Crystal  System  Method  Remark  Result
surface-bound CH3CH2CH3 on silicon-terminated NbSi2(10-12)  -  optB88-vdW//rev-vdW-DF2  the same calculation in rev-vdW-DF2 missed its lab check  adsorption energy E_ads (negative = bound) -0.39 eV; ΔE_f [CH4(g)/H2(g) reference] 0.95 eV
Zr(NEtMe)4 adsorbed on Si(100)-(2×1), with one OH and one H on each dimer, and every OH on the same side of the row  coverage 0.42 per nm², intact  rev-vdW-DF2//r2SCAN+rVV10  not checked against measurements; at best metastable, as a reacted form is lower in r2SCAN+rVV10  adsorption energy (negative if bound) -0.99 eV
TiF4 adsorbed at the bare (101) facet of anatase-phase TiO2  coverage 0.86 per nm², intact  HSE06-D3//r2SCAN+rVV10  not checked against measurements  adsorption energy (negative if bound) -1.41 eV
CO adsorbed on N-precovered Rh(111) with 4.0 N atoms per nm²  1.01 nm² cell  RPBE//rev-vdW-DF2  the same calculation in rev-vdW-DF2 missed its lab check on clean surfaces  adsorption energy E_ads (negative = bound) -1.44 eV; shift in adsorption energy vs. the clean surface (positive if weaker) 0.15 eV
HfCp2Cl2 adsorbed on amorphous SiO2 with 4.1 OH per nm²  coverage 0.69 per nm², intact  HSE06-D3//r2SCAN+rVV10  the same calculation in r2SCAN+rVV10 missed its lab check; one small patch, and a learned potential made the glass; the surface is metastable, as it has a lower form  adsorption energy (negative if bound) -1.44 eV
acetic acid adsorbed on a free monolayer of WS2  coverage 0.72 per nm², intact  ωB97M-V//r2SCAN+rVV10  not checked against measurements  adsorption energy (negative if bound) -0.36 eV
HCHO/β-Si3N4(0001) adsorption system with site densities of 6.0 per nm² for NH2 and 6.0 per nm² for NH  coverage 0.67 per nm², intact  ωB97M-V//r2SCAN+rVV10  not checked against measurements; at best metastable, as a reacted form is lower in r2SCAN+rVV10  adsorption energy (negative if bound) -0.37 eV
TaCl5 adsorbed on bare Ge(100), with buckled dimers (p(2×2))  coverage 0.78 per nm², intact  r2SCAN+rVV10  this method missed its lab check  adsorption energy (negative if bound) -1.77 eV
AlMe2Cl adsorbed on bare rutile SnO2(110)  coverage 0.78 per nm², intact  RPBE-D3//r2SCAN+rVV10  not checked against measurements; depends on the slab's thickness; counts from the monomer, though the vapour can be largely dimers; at best metastable, as a reacted form is lower in r2SCAN+rVV10  adsorption energy (negative if bound) -2.38 eV
Si(nPr)(OMe)3 adsorbed on bare α-MoO3(010)  coverage 0.77 per nm², intact  HSE06-D3//r2SCAN+rVV10  not checked against measurements; at best metastable, as a reacted form is lower in r2SCAN+rVV10  adsorption energy (negative if bound) -0.58 eV
HF adsorbed on amorphous Si2N2O with 1.7 NH2, 3.4 OH and 3.4 NH per nm²  coverage 0.85 per nm², intact  rev-vdW-DF2//r2SCAN+rVV10  not checked against measurements; one small patch, and a learned potential made the glass; the surface is metastable, as it has a lower form  adsorption energy (negative if bound) -0.85 eV
NH2 over Ru(0001) partly covered by a (2×2) O adlayer of one-quarter monolayer in hcp threefold hollows  coverage 0.99 per nm², intact  rev-vdW-DF2  not checked against measurements  adsorption energy (negative if bound) -3.14 eV